Simulation summary

According to r2SCAN+rVV10, CaNi2AlO6 in C2, No. 5 has a density of 4.17 g/cm³ and a cohesive energy of 5.40 eV/atom. At the r²SCAN level, Y2Cu15Al2 in R-3m, No. 166 shows a density of 7.55 g/cm³, an energy above competing phases of 32 meV/atom, a cohesive energy of 4.06 eV/atom and a states at Fermi level of 0.50 per eV per atom. At the PBE level, CaPt2B in P6222, No. 180 shows a density of 11.06 g/cm³, an energy above competing phases of -5 meV/atom, a cohesive energy of 5.60 eV/atom and a states at Fermi level of 0.45 per eV per atom. According to r2SCAN+U, NaCrVF6 in P312, No. 149 has a density of 3.45 g/cm³. At the r²SCAN level, Li5CoO4 in Pmmn, No. 59 shows a density of 2.76 g/cm³, an energy above competing phases of 64 meV/atom and a cohesive energy of 4.22 eV/atom. According to r²SCAN, ErRh3Ir3Ge4 in P-6m2 has a density of 13.11 g/cm³, an energy above competing phases of 1 meV/atom and a states at Fermi level of 0.43 per eV per atom. According to r²SCAN, Nd2AlO3N in I4mm has a density of 7.27 g/cm³ and an energy above competing phases of 23 meV/atom. Experiment gives Nd2AlO3N (I4mm) a density of 7.23 g/cm³ (tetragonal, X-ray density from lattice parameters). According to r²SCAN, La3SmAl2 in P21/m, No. 11 has a density of 5.75 g/cm³, an energy above competing phases of 26 meV/atom and a states at Fermi level of 0.79 per eV per atom. According to r2SCAN+U, La3Mn2NbO9 in P321 has a density of 6.25 g/cm³ and an energy above competing phases of 77 meV/atom. According to r2SCAN+rVV10, Cs3KCl4 in P4/mmm, No. 123 has a density of 3.73 g/cm³, an energy above competing phases of 25 meV/atom and a cohesive energy of 3.37 eV/atom. According to r2SCAN+U, MnReBr6 in Pnnm, No. 58 has a density of 4.70 g/cm³ and an energy above competing phases of -3 meV/atom. At the r²SCAN level, Pb2MnF6 in C2/m shows a density of 7.24 g/cm³, an energy above competing phases of 32 meV/atom and a cohesive energy of 4.21 eV/atom. In experiments on Pb2MnF6 (tetragonal, P42/nbc), the density is 7.1 g/cm³ (powder, pycnometry). At the r2SCAN+rVV10 level, KNa2BP2 in I4/mmm, No. 139 shows a density of 1.73 g/cm³, an energy above competing phases of 35 meV/atom and a cohesive energy of 3.23 eV/atom. According to r²SCAN, GdNi4P2 in P42/mnm, No. 136 has a density of 8.37 g/cm³, a cohesive energy of 5.03 eV/atom and a states at Fermi level of 0.73 per eV per atom. According to r²SCAN, RbLi3BeO3 in Cmmm, No. 65 has a density of 3.24 g/cm³, an energy above competing phases of 33 meV/atom and a cohesive energy of 4.30 eV/atom. At the r2SCAN+U level, FeO in C2/c shows a density of 5.67 g/cm³. In the lab, FeO (Fm-3m) shows a density of 5.6 g/cm³ (293 K).